DFT results

r²SCAN run on MgNb2Ru3 (10-11) surface (P-3m1) finished: surface energy per unit area = 2.69 J/m²
HSE06+D3 run on HgInPSe (R3m) finished: E_f = -0.30 eV/atom
r²SCAN run on FeCo4Ga (P3m1), (0001) surface finished: surface energy per unit area = 2.13 J/m²
r²SCAN run on CuO2Zr4 (130) surface (Cmcm) finished: F adsorption energy (r2SCAN) = -3.008 eV
r²SCAN run on AgO8Ta3 (Ibam) finished: electronic part of the relative permittivity (ε_el) = 5.79, wavenumber of the lowest optical phonon at the Γ point = 54 1/cm, highest Γ-point phonon frequency including LO–TO splitting = 862 1/cm
r²SCAN run on Heusler Fe2MnSi finished: bulk elastic modulus = 223 GPa
r²SCAN run on CaI3In (Cmcm) finished: mean atomic volume = 40.2 Å³/atom
r2SCAN+rVV10 run on La4O4Sb3 (103) surface (I4/mmm) finished: surface energy per unit area = 0.67 J/m²